First-principles data

Calculations on FeMg4STe4 [I-4, no. 82] with r2SCAN yield an electronic density of states near the Fermi level (within about 0.2 eV) of 0.524 states/eV per atom, a degree of spin polarisation around EF of -100 % and a largest local spin magnetic moment μ_spin of 3.418 μB. Calculations on Al2CoFe [P4/mmm, no. 123] with PBEsol+SOC yield an electronic density of states near the Fermi level (within about 0.2 eV) of 0.730 states/eV per atom, a largest local spin magnetic moment μ_spin of 0.604 μB and a magnitude of the largest atomic orbital magnetic moment of 0.034 μB.